Simulation summary

rev-vdW-DF2 run on Si(100)-(2×1), with one NH2 and one H on each dimer, and every NH2 on the same side of the row, band of the Si-N stretch of NH2 bonded to Si (mixed with the motion of the slab's own bonds; 4 modes per cell), 1.2 nm² cell (remark: not checked against measurements) finished: out-of-plane IR intensity per cell = 35 km/mol